{"compound": "alpha-cristobalite BeF2", "space_group": "P41212", "system": "O substituting for F, 1 in 16", "method": "SevenNet-0 (machine-learned potential)", "ΔE_sub [eV]": 3.63}
{"compound": "Bi2Sb4Te9", "space_group": "P3m1", "system": "Sn substituting for Sb (site 2 of 4), 1 in 12", "method": "HSE06+D3(BJ)", "remark": "doubtful: it includes the strain energy of another functional's geometry", "ΔE_sub [eV]": -0.17}
{"compound": "As", "space_group": "P-3m1, no. 164", "system": "neutral single vacancy, 36-atom cell, from the pure elements", "method": "r2SCAN+D3(BJ)", "defect formation enthalpy ΔHf [eV]": 1.88}
{"compound": "Zr₄In₂N", "space_group": "I4₁/amd, no. 141", "system": "Mo substituting for Zr (14-fold site), 1 in 16", "method": "DFT-r2SCAN", "density of states within about 0.4 eV of the Fermi energy [states/eV per atom]": 0.577}
{"compound": "Zr₃RuAl₃Ge₂", "space_group": "P31m, no. 157", "system": "In substituting for Ge, 1 in 6", "method": "DFT-PBEsol", "density of states within about 0.4 eV of the Fermi energy [states/eV per atom]": 0.536}
{"compound": "Na2CdTiO4", "space_group": "I-4", "system": "P substituting for O, 1 in 16", "method": "HISS", "remark": "doubtful", "theoretical maximum gap around the Fermi energy [eV]": 2.162}
{"compound": "IrIn₂O₆", "space_group": "Pnnm, no. 58", "method": "DFT-r2SCAN", "average volume per atom [A^3/atom]": 13.2}
{"compound": "AuNiSb", "space_group": "F-43m, no. 216", "method": "r2SCAN+SOC", "density of states within about 0.4 eV of the Fermi energy [states/eV per atom]": 0.536}
{"compound": "Ti3Sn", "space_group": "Cmcm", "system": "(110) surface, 5.0 Å film", "method": "PET-OMAD-S (machine-learned potential)", "surface energy per unit area [J m⁻²]": 1.56}
{"compound": "ZrTi₃Au₄", "space_group": "P4mm, no. 99", "system": "Hf substituting for Zr, 1 in 4", "method": "DFT-r2SCAN", "ΔE_sub [eV]": -0.02}
{"compound": "Ru₃RhAl₄", "space_group": "P4/mmm, no. 123", "system": "Cd substituting for Al (next to 4 Rh and 4 Ru), 1 in 16", "method": "DFT-PBEsol", "density of states within about 0.4 eV of the Fermi energy [states/eV per atom]": 0.622}
{"compound": "Ru₂CoCu₄Al", "space_group": "R3m, no. 160", "system": "Sn substituting for Al, 1 in 4", "method": "DFT-r2SCAN", "ΔE_sub [eV]": 1.20}